When a Ge$_\text{In}$ center (site 2 of 2) in In$_3$AlAs$_2$Sb$_2$ in Amm2, no. 38 (substitution level 1/12) is calculated with LDA (remark: doubtful: it includes the strain energy of another functional's geometry), the substitution energy is 0.79 eV. When an Au$_\text{Ag}$ center in Hf$_3$Mn$_2$Ag in P4/mmm, no. 123 (substitution level 1/4) is calculated with vdW-DF2, the substitution energy is -0.90 eV. When a Mo$_\text{Al}$ center in Ti$_3$AlC in R$\bar{3}$m, no. 166 (substitution level 1/7) is calculated with HSE06, the substitution energy is 1.31 eV. We ran PBEsol on a Lu$_\text{V}$ center (site 3 of 3) in pentavanadium octasulfide (V$_5$S$_8$) in C2/m, no. 12 (substitution level 1/10) and found that its substitution energy is -1.03 eV. We ran LDA on Fe substituting for Ir in IrPt2 in P-3m1 (1 in 9) (remark: doubtful: it includes the strain energy of another functional's geometry) and found that its substitution energy is -0.50 eV. When a Cl$_\text{S}$ center (site 4 of 7) in Hf$_3$TaS$_7$Se in P3m1, no. 156 (substitution level 1/28) is calculated with BEEF-vdW (remark: doubtful: it includes the strain energy of another functional's geometry), the substitution energy is -0.72 eV. When Ta substituting for Sr (site 1 of 2) in Sr3SbO6 in R-3 (1 in 12) is calculated with r2SCAN+D3(BJ)-ATM+SOC, the substitution energy is -8.21 eV. When Lu substituting for La in La2Zn3Al6 in P31m (1 in 6) is calculated with rev-vdW-DF2 (remark: doubtful: it includes the strain energy of another functional's geometry), the substitution energy is 0.83 eV. When an Y$_\text{Nb}$ center in A15 Nb$_3$Pt in Pm$\bar{3}$n, no. 223 (substitution level 1/24) is calculated with HSE06, the substitution energy is 0.67 eV. When a Se$_\text{Br}$ center in Cs$_2$MoBr$_6$ in Fm$\bar{3}$m, no. 225 (substitution level 1/24) is calculated with OFR2 (remark: doubtful: it includes the strain energy of another functional's geometry), the substitution energy is 1.09 eV. We ran PBEsol on Cu substituting for Mg in Li2Mg2BiAs in P-4m2 (1 in 8) and found that its substitution energy is 1.58 eV. When an In$_\text{Ga}$ center (site 1 of 2) in Ga$_2$AlAs$_3$ in C222$_1$, no. 20 (substitution level 1/8) is calculated with HSE06 (remark: doubtful: it includes the strain energy of another functional's geometry), the substitution energy is 0.35 eV. We ran HSE06 on Lu substituting for Y (12-fold site) in Y4O in Pm-3m (1 in 32) and found that its substitution energy is -0.07 eV. We ran PET-OMat-S (machine-learned potential) on a Zn$_\text{Li}$ center (14-fold site) in Li$_3$MgAl$_4$ in P$\bar{4}$m2, no. 115 (substitution level 1/12) and found that its substitution energy is 0.04 eV. When Pb substituting for Ba in BaSr3O4 in Cmmm (1 in 4) is calculated with HSE06 (remark: doubtful: it includes the strain energy of another functional's geometry), the substitution energy is 3.14 eV. We ran r2SCAN on a Cl$_\text{O}$ center in LaLuCu$_2$O$_2$Se$_2$ in P4mm, no. 99 (substitution level 1/8) (remark: doubtful) and found that its substitution energy is 5.14 eV. We ran PET-OMAD-S (machine-learned potential) on a Zn$_\text{In}$ center (next to 2 As and 2 P) in In$_4$AlPAs$_4$ in I$\bar{4}$m2, no. 119 (substitution level 1/12) and found that its substitution energy is 0.36 eV. We ran PBEsol on an I$_\text{Te}$ center in ordered PbSe$_{0.5}$Te$_{0.5}$ in Pmmn, no. 59 (substitution level 1/8) and found that its substitution energy is -0.16 eV. We ran PET-OMat-S (machine-learned potential) on an Ag$_\text{Ca}$ center in Ca$_2$Cu$_3$O$_5$ in Cmmm, no. 65 (substitution level 1/8) and found that its substitution energy is 6.07 eV. When an Al$_\text{Ga}$ center in silver selenogallate (AgGaSe$_2$) in P$\bar{4}$m2, no. 115 (substitution level 1/8) is calculated with LDA (remark: doubtful: it includes the strain energy of another functional's geometry), the substitution energy is -0.74 eV. When an Al$_\text{Sn}$ center in AgCu$_4$Sn in F$\bar{4}$3m, no. 216 (substitution level 1/4) is calculated with LDA (remark: doubtful: it includes the strain energy of another functional's geometry), the substitution energy is -0.25 eV. When a Ta$_\text{Nb}$ center in NbCo$_4$Ni in F$\bar{4}$3m, no. 216 (substitution level 1/4) is calculated with r2SCAN, the substitution energy is -0.11 eV. When a Pd$_\text{Al}$ center (site 3 of 3) in RuAl$_6$ in Cmcm, no. 63 (substitution level 1/24) is calculated with BEEF-vdW, the substitution energy is -0.89 eV. When an In$_\text{Al}$ center in MgZnGaAl$_2$ in I4mm, no. 107 (substitution level 1/10) is calculated with LDA (remark: doubtful: it includes the strain energy of another functional's geometry), the substitution energy is 0.39 eV.